H segregant at the coincidence interface between Ir(111) and β-Si3N4(0001), one impurity atom per 1.60 nm², near-coincidence match of 25:3 surface cells, in-plane rotation 30°, misfit accommodated by straining Si3N4 3.2% and 3.2%; r2SCAN (remark: not checked against measurements; an idealized interface, with no sites tried inside the Si3N4); free-surface segregation energy from an interstitial site in bulk Ir (negative if bound), solute on the Ir fracture surface -1.61 eV
N located at the Σ5 (001) twist grain boundary of fcc Ir, one segregated atom for every 0.74 nm² of boundary; r2SCAN (remark: not checked against measurements); interstitial-solute surface segregation energy, bulk Ir reference, as-cleaved solute position (negative for favorable segregation) -2.96 eV
C at the Ir(111)/TiN(111) coincidence interface with Ti-terminated TiN, one impurity atom per 1.02 nm², near-coincidence match of 16:13 surface cells, in-plane rotation 13.9°, misfit accommodated by straining TiN 0.8% and 0.8%; r2SCAN (remark: not checked against measurements; an idealized interface, with no sites tried inside the TiN; the conductor would break within itself first); energy to move a solute from an interstitial site in bulk Ir to the TiN fracture surface (negative if bound) -2.66 eV